First-principles data

Within r2SCAN+rVV10//rev-vdW-DF2, the Ru(acac)2(CO)2* → Ru(CH3C(O)CHC(CH2)O)(acac)(CO)2* + H* step on ruthenium (0001) bearing 12.6 adsorbed Si atoms per nm² (1.59 nm² cell, acac: acetylacetonate) (remark: the same calculation in rev-vdW-DF2 missed its lab check on clean surfaces' barriers; the layer has a lower arrangement that the search missed; the search may have missed a lower arrangement of the layer; DFT didn't follow the whole path) is found to have a transition-state energy referenced to the vapor-phase reactant of -0.83 eV. the reaction CH3CH2I* → CH3CHI* + H* on Ir(111) precovered with 1.9 hfac per nm² (1.61 nm² cell, hfac: hexafluoroacetylacetonate) was studied in rev-vdW-DF2 (remark: this method missed its lab check on clean surfaces' barriers; any barrier to entering the layer is left out), where its transition-state energy referenced to the vapor-phase reactant equals -0.48 eV. Within optB88-vdW//rev-vdW-DF2, the reaction Mo(CH2CHCH2)Cp(CO)2* → MoCp(CO)2* + CH2CHCH2* on Mo(321) precovered with 1.8 (Cp) per nm² (A = 1.67 nm²) (remark: the same calculation in rev-vdW-DF2 missed its lab check on clean surfaces' barriers; the barrier may be far too high, as the path may not begin at the reactant's lowest pose; DFT didn't follow the whole path) is found to have a transition-state energy referenced to the vapor-phase reactant of -4.14 eV.